First-principles data

| formula | symmetry | system | functional | remark | result |
|---|---|---|---|---|---|
| MgCdO2 | Pmmn | (100) surface, 9.4 Å film | HSE | - | surface energy σ 1.7 J m-2 |
| C3HfTi5 | C2/m | neutral C vacancy (site 1 of 4), 36-atom cell, from the pure elements | r²SCAN | - | defect formation energy 2.6 eV |
| As2BaCaCd | Cmc21 | (010) slab, 8.8 Å film | HSE | - | average distance from each atom to its closest neighbor 2.857 angstrom; film thickness (nucleus to nucleus) 6.617 angstrom; smallest interatomic separation 2.632 angstrom |
| Ge2Ni3 | R-3m | (0001) slab, 6.1 Å film | HSE | - | calculated E_g 0.0 eV |
| AlCu2 | I41/amd | (001) slab, 11.1 Å film | r²SCAN | - | calculated E_g 0.0 eV |
| Cu2MoTi3 | P4/mmm | - | r²SCAN+SOC | - | calculated E_g 0.0 eV |
| AlGaIn2N4 | I-4 | Cd on the In site (site 1 of 2), 25% Cd | r²SCAN | - | cell spin magnetic moment 1 μB; largest local spin magnetic moment μ_spin 0.231 μB |
| As4Cd2GeSn | I-42m | (100) slab, 5.9 Å film | HSE | doubtful: it includes the strain energy of another functional's geometry | surface energy σ 0.6 J m-2 |
| elpasolite CrF6NaRb2 | - | (110) slab, 8.9 Å film | HISS | - | ionization energy 8.1 eV |
| Ag3CuMo2Te8 | F222 | - | HSE | - | calculated E_g 0.5 eV |
| LaRhAl4Si2 | P4/mmm | neutral Rh vacancy, 32-atom cell, from the pure elements | optB88-vdW | doubtful: it includes the strain energy of another functional's geometry | defect formation energy 4.1 eV |
| PuTe2 | P4/nmm | - | DFT-LDA | - | density of electronic states g(E) within roughly 0.2 eV on either side of the Fermi level 2.482 states/eV per atom; spin polarization ratio near the Fermi energy 93.45 %; largest local spin magnetic moment μ_spin 4.966 μB |